DFT results

[DFT (PBEsol)] Hg3SSeTe (space group P3m1): elastic constant C44 = 11.84 GPa, Poisson's ratio (Hill average) = 0.372, longitudinal speed of sound in a polycrystal = 2.920 km/s, transverse speed of sound in a polycrystal = 1.319 km/s, elastic Debye temperature = 143.4 K
[PET-OMat-S (machine-learned potential)] LiMg₂NS (space group P4/mmm): elastic constant C44 = 68.01 GPa, Poisson's ratio (Hill average) = 0.210, longitudinal speed of sound in a polycrystal = 8.774 km/s, transverse speed of sound in a polycrystal = 5.315 km/s, elastic Debye temperature = 732.5 K